LAK on r²SCAN geometries gives an O atom (bonded to 2 In and 1 Ga; to 2 In, 1 Ga and 1 Zn without the defect; 2.74 Å from the defect) at an O vacancy holding one H (charge +1; as H on metal; the missing O was bonded to 2 In and 2 Zn; nearest metals Zn at 1.9 Å, In at 2.0 Å, In at 2.4 Å, Zn at 2.5 Å and Zn at 3.8 Å) in amorphous InGaZnO4 (remark: such values missed their lab check; a learned potential made the glass) a ¹⁷O NMR quadrupolar coupling parameter C_Q of 4.72 MHz.